Calculated properties

the gas-phase dissociative ionization e⁻ + FeCpMe(CO)2 → FeCpMe(CO)⁺ + CO + 2 e⁻
functional: r2SCAN-D4//ωB97X-D3(BJ)
remark: not checked against measurements; a ground state's spin is unsure
thermochemical threshold energy at 0 K: 9.08 eV

bilayer of HfSSe (S-Hf-Se from the bottom) on GaSe in AbbA AbC stacking, registry given bottom first, anions in caps, strained to a shared lattice constant a
functional: optB86b-vdW
remark: not checked against measurements
electrostatic potential step (vacuum above minus below): -150.9 mV

In-Ga-Zn oxide (amorphous, 3:2:1 metal atomic ratio), O atom (bonded to 3 In; 3.23 Å from the defect) at interstitial H (charge -1; as H on metal; nearest metals Ga at 1.7 Å, Ga at 1.9 Å, Ga at 2.8 Å, Ga at 2.9 Å and In at 3.3 Å)
functional: HSE06 on r2SCAN geometries
remark: such values missed their lab check; a learned potential made the glass; usually not the lowest form at this charge
quadrupole coupling C_Q of ¹⁷O: 4.94 MHz

aqueous conversion of [La(C6H4O2)(OH)(H2O)4] (pentagonal bipyramidal, singlet, ligand bound by 2 phenolic O) to [La(C6H4O2)(OH)(H2O)3] (trigonal prismatic, singlet, ligand bound by 2 phenolic O), balanced by liquid water; ligand, in any protonation state: catecholate
functional: ωB97M-V/SMD//B3LYP-D4 with 12 explicit outer waters and a learned potential's vibrations
remark: not checked against measurements; unsure by about 10 kJ/mol
standard Gibbs energy change at 25 °C: 12.0 kJ/mol